Computed values

Within r²SCAN, In4PdLi (space group #51) is found to have a magnetic moment of 0.00 μB per atom.

1T-nickel ditelluride (space group #164) was studied in r²SCAN, where its resistivity at 300 K of a square wire 8 nm wide in r2SCAN equals 42.8 μΩ cm.

CaHCl (calcium hydride chloride) (space group #187) was studied in G0W0@r2SCAN, where its calculated least direct gap by G0W0 with spin-orbit coupling equals 7.27 eV and its calculated excess of the least direct gap over the band gap by G0W0 with spin-orbit coupling equals 1.06 eV.

TiTl2O3 (space group #63) was studied in r2SCAN, averaged at 300 K, where its mean hole mass equals 1.28 mₑ.

RhRuTc6 (space group #38) was studied in r²SCAN, where its formation energy equals -0.09 eV per atom.

Sr2BaAs14 (space group #14) was studied in r2SCAN+rVV10, where its magnetic moment equals 0.00 μB per atom.

A15 AuZr3 was studied in r²SCAN, where its formation energy equals -0.38 eV per atom.

Within r²SCAN, YP2O6F (space group #24) is found to have a volume of 13.6 Å³ per atom.

Within r²SCAN, Be4ThLaSi4 (space group #123) is found to have a density of 5.41 g/cm³, an energy above competing phases of 84 meV/atom, a cohesive energy of 4.72 eV/atom and a states at Fermi level of 0.38 per eV per atom.

Within derived from G0W0@r2SCAN, 2H-SnS2 (space group P-3m1) is found to have a calculated mismatch between the G0W0 gap and 1.7 eV of 0.88 eV.

CdHgK2Sb2 (space group #115) was studied in r2SCANh, where its volume equals 32.1 Å³ per atom.

TaBiBa2O6 (space group #12) was studied in r²SCAN, where its magnetic moment equals 0.00 μB per atom.

Ti5MoCuGe (space group Pmm2) was studied in GGA-PBEsol, where its formation energy equals -0.27 eV per atom.

PbPd2Y2 (space group #127) was studied in GGA-PBE, where its density equals 8.68 g/cm³, its energy above competing phases equals -39 meV/atom, its cohesive energy equals 4.59 eV/atom and its states at Fermi level equals 0.57 per eV per atom.

Within r2SCAN+rVV10, Rb2TeI2Cl4 (space group P-1) is found to have a lowest optical vibration at Γ of 33 cm⁻¹ and a highest vibration at Γ, with the longitudinal shift of 286 cm⁻¹.

Within r²SCAN, AlNaGeO4 (space group #173) is found to have an electronic permittivity of 2.61.